| Compound | Symmetry | Method | V/N [Å³/atom] |
|---|---|---|---|
| SnGeSi4 | C2221, No. 20 | DFT-r2SCAN | 23 |